Calculated properties

Q: What does HSE06 give for hexagonal Sc$_{3}$ZnAl$_{3}$Si$_{2}$ (space group P$\bar{6}$2m, hexagonal)?
A: The calculated band gap is 0.00 eV.

Q: What does r2SCAN give for the point defect Re$_\text{Mo}$ in hexagonal ZrWMo$_{2}$S$_{8}$ (space group P$\bar{6}$m2, hexagonal) (1 in every 6 substituted)?
A: The density of states within about 0.4 eV of the Fermi level is 0.253 states/eV per atom.

Q: What does PBEsol give for Se substituting for Ru in RuAl2 (space group Fddd) (1 in 8)?
A: The substitution energy is 4.51 eV.

Q: What does PBEsol give for the (110) face of monoclinic gadolinium digermanate (space group C2/m, monoclinic) (5.5 Å thick film)?
A: The largest spin moment on one atom is 6.816 μB.